DFT-r2SCAN gives YRh3Zn2 (P6/mmm) a plasma frequency of 4.53 eV, a rms Fermi velocity of 4.86 ×10⁵ m/s, a resistivity times mean free path of 12.5 ×10⁻¹⁶ Ω m², a lowest plasma frequency of 3.73 eV, a highest plasma frequency of 5.81 eV and a resistivity times mean free path along best axis of 8.54 ×10⁻¹⁶ Ω m².
DFT-r2SCAN gives monoclinic Cu₅Te₂S₂ (C2/m, #12) a plasma frequency of 2.32 eV, a rms Fermi velocity of 3.10 ×10⁵ m/s, a resistivity times mean free path of 30.1 ×10⁻¹⁶ Ω m², a lowest plasma frequency of 1.36 eV, a highest plasma frequency of 3.25 eV and a resistivity times mean free path along best axis of 16.4 ×10⁻¹⁶ Ω m².
DFT-r2SCAN gives orthorhombic Y₆Ir₅Ag (Immm, #71) a plasma frequency of 4.17 eV, a rms Fermi velocity of 5.73 ×10⁵ m/s, a resistivity times mean free path of 17.1 ×10⁻¹⁶ Ω m², a lowest plasma frequency of 3.37 eV, a highest plasma frequency of 4.65 eV and a resistivity times mean free path along best axis of 14.2 ×10⁻¹⁶ Ω m².
DFT-r2SCAN predicts that monoclinic Mg₂ZnAl₂ (C2/c, #15) has a plasma frequency of 5.40 eV, a rms Fermi velocity of 8.42 ×10⁵ m/s, a resistivity times mean free path of 15.3 ×10⁻¹⁶ Ω m², a lowest plasma frequency of 4.54 eV, a highest plasma frequency of 6.21 eV and a resistivity times mean free path along best axis of 12.1 ×10⁻¹⁶ Ω m².